First-principles data

We ran r2SCAN+rVV10 on N adsorbed on Ge(100)-(2×1):H, one H per dimer atom (coverage 0.78 per nm², reacted: NH (with H from the surface, on Ge)) (remark: not checked against measurements; other products may be lower) and found that its reactive adsorption energy from the gas (negative if exothermic) is -3.84 eV.
We ran RPBE at r2SCAN's lattice on a pair made of an O interstitial and an O interstitial in beta-Si3N4 (charge 0, C1 symmetry) (remark: further local modes may be missing) and found that its defect bond length d_O-Si (2nd shortest) is 1.616 Å, its d_min(O–Si) at the defect is 1.594 Å and its N–N bond length at the defect is 1.256 Å.
We ran r2SCAN+rVV10//rev-vdW-DF2 on the reaction SiH3I* → SiH3* + I* on Si-terminated MnP-type RhSi(011) (axes b < a < c) (remark: the same calculation in rev-vdW-DF2 missed its lab check; a pose with a barely broken bond is lower; no saddle was found on the path) and found that its forward barrier on the proposed reaction coordinate, measured from the adsorbed reactant is 0.39 eV.
When the etch step *NH + HBr(g) → Br (held as an anion, near the surface but with no covalent bond to it) + *NH-H (HBr splitting its H-Br bond) on GaN(10-10), with one OH on each top Ga and one H on each top N (0.99 nm² cell) is calculated with HSE06-D3(BJ)//r2SCAN+rVV10, the theoretical E_gap (thin slab, incl. surface states, before reaction) is 3.84 eV, the slab valence band maximum (VBM) including surface states, relative to vacuum, before reaction is -7.14 eV and the energy of the lowest unoccupied state of the initial slab, referenced to vacuum is -3.30 eV.